Within PBEsol+DMFT, Mo substituting for W (site 1 of 3) in W2N3 (space group Cm) (1 in 12) is found to have a largest long-lived d-shell local moment in the paramagnetic state of 0.049 μ_B and a max. d-shell μ_inst of 1.661 μ_B.

CsNaTlSb (space group R3m) was studied in HSE06, where its theoretical energy gap equals 0.79 eV.

Within r2SCAN, the point defect Sb_Sn in HfSnO4 (space group Cmmm) (1 in 8) is found to have an a-axis length of 6.791 Å, a lattice parameter b of 6.839 Å, a lattice parameter c of 3.210 Å, a doped-site bond distance d_avg, averaged over the 6 nearest neighbours of 2.092 Å and a relative change in volume per atom of 0.561 %.

LuCuSi (space group P6_3/mmc) was studied in r2SCAN, where its electronic density of states near the Fermi level (within about 0.2 eV) equals 0.336 states/eV per atom.

Rh2Co12NiPt (space group I4/mmm) was studied in PET-OMat-S (machine-learned potential), where its ΔHf equals 0.02 eV per atom.

Within PBEsol, a (11-20)-oriented surface of KZrTe2 (space group R3m) (8.1 Å film) is found to have an electronic density of states near the Fermi level (within about 0.2 eV) of 0.577 states/eV per atom.

The (100) surface of K3Na2I5 (space group Immm) (9.5 Å film) was studied in HSE12s, where its theoretical minimum direct band gap equals 4.284 eV.

Within PBEsol, HfTiN2 (space group R3m) is found to have an electronic density of states near the Fermi level (within about 0.4 eV) of 0.402 states/eV per atom.

Within PET-OMat-S (machine-learned potential), the point defect Sb_Sc (q = 0) (10-fold site) in Sc2Ni2BiSb (space group R3m) (24-atom cell, from the pure elements) is found to have a defect formation energy of 2.95 eV.

A (010)-oriented surface of LiLa2O3H (space group Immm) (9.3 Å film) was studied in N12-SX (remark: doubtful: it includes the strain energy of another functional's geometry), where its γ_surf equals 1.05 J/m2.

The point defect Xe_i (q = 0) in Y6RhIn2 (space group P-62m) (27-atom cell) was studied in v2-sregTM, where its electronic density of states near the Fermi level (within about 0.4 eV) equals 1.063 states/eV per atom.

Within SevenNet-l3i5 (machine-learned potential), the point defect Cu_Ni (q = 0) in NiCu4 (space group I4/mmm) (25-atom cell, Ni-rich) is found to have a defect formation energy of 0.07 eV.

Within LDA, the (100) surface of BiAs3Se6 (space group P21/m) (21.9 Å film) (remark: doubtful: it includes the strain energy of another functional's geometry) is found to have a γ_surf of 0.36 J/m2.

Within r2SCAN+D3(BJ), Ru substituting for Ta in 2H-TaSe2 (space group P63/mmc) (1 in 8) (remark: doubtful: the cells may be in different spin or electronic states, so their differences needn't come from the stated change) is found to have an electronic density of states near the Fermi level (within about 0.4 eV) of 0.279 states/eV per atom, a spin polarisation in the vicinity of the Fermi level of -20.98 %, a net spin magnetization integrated over the cell of 4.004 μ_B and a highest spin magnetic moment among all atomic sites of 0.456 μ_B.

A (10-10)-oriented surface of MgCd2Se3 (space group P-3m1) (10.3 Å film) was studied in HSE06, where its theoretical minimum direct band gap equals 1.244 eV.

HfPtSe2Te2 (space group P-3m1) was studied in r2SCAN+rVV10, where its a-axis length equals 3.818 Å and its lattice parameter c equals 12.08 Å.